According to PBEsol, a cadmium dopant on a silver site in AgKC2 (P4/mmm, tetragonal) (1 in 8) has a theoretical largest energy gap near the Fermi level of 1.975 eV and a theoretical E_LUMO − E_HOMO of 0.000 eV.
At the DD-RSH-CAM level, In6Al2P5As3 (P1) shows a theoretical largest energy gap near the Fermi level of 1.303 eV and a theoretical E_LUMO − E_HOMO of 1.303 eV.
According to HSE06, In substituting for Ge in MgLa2GeO6 (R-3) (1 in 4) has a theoretical largest energy gap near the Fermi level of 5.749 eV, a theoretical E_LUMO − E_HOMO of 0.000 eV, a net spin magnetisation per cell of 1 μ_B and a maximum local spin moment of 0.084 μ_B.
According to rVV10, a chlorine dopant on a sulfur site (site 1 of 3) in Sc2Sb2S3Se3 (R3m, rhombohedral) (1 in 12) has a theoretical largest energy gap near the Fermi level of 1.068 eV and a theoretical E_LUMO − E_HOMO of 0.000 eV.
At the HSE06 level, an antimony dopant on a phosphorus site (site 8 of 8) in ordered In0.125Ga0.875P (R3m, rhombohedral) (1 in 24) shows a theoretical largest energy gap near the Fermi level of 1.937 eV and a theoretical E_LUMO − E_HOMO of 1.937 eV.
Measurements on undoped C (diamond, Fd-3m) find a band gap of 5.4 eV (298 K). According to DSH, Ni substituting for C in C (Fd-3m) (1 in 54) (remark: doubtful) has a theoretical largest energy gap near the Fermi level of 1.315 eV, a net spin magnetisation per cell of 0.250 μ_B and a maximum local spin moment of 0.581 μ_B.
At the DD-RSH-CAM level, a magnesium dopant on a silver site in TaAg3SSe3 (R3m, rhombohedral) (1 in 12) shows a theoretical largest energy gap near the Fermi level of 1.499 eV, a theoretical E_LUMO − E_HOMO of 1.466 eV, a net spin magnetisation per cell of 1 μ_B and a maximum local spin moment of 0.458 μ_B.
According to B1WC, Se substituting for Te in MgY2Te4 (I41/amd) (1 in 16) has a theoretical largest energy gap near the Fermi level of 1.360 eV and a theoretical E_LUMO − E_HOMO of 1.360 eV.